DFT results

According to r2SCAN+rVV10, a shorted capacitor of polar (Pca21) Hf0.5Zr0.5O2 (001) between Ti-ended TiN(111) electrodes (8 cation planes thick, ordered alloy, rock-salt TiN strained to fit the film, abrupt single-domain model, polarization counted from cubic fluorite, with Y in place of all the outermost cations and 1/2 O removed for each outermost cation at its top interface, polarized toward the top interface, at the interface that the polarization points away from) (remark: not checked against measurements) has a number of contacts from film O to electrode Ti, normalized by interface area of 22.7 per nm², a shortest O(film)–Ti(electrode) distance of 2.07 angstrom, an avg. contact length, film O to electrode Ti of 2.16 angstrom, a number of contacts from film Zr to electrode Ti, normalized by interface area of 13.9 per nm², a shortest Zr(film)–Ti(electrode) distance of 2.90 angstrom and an avg. contact length, film Zr to electrode Ti of 3.46 angstrom.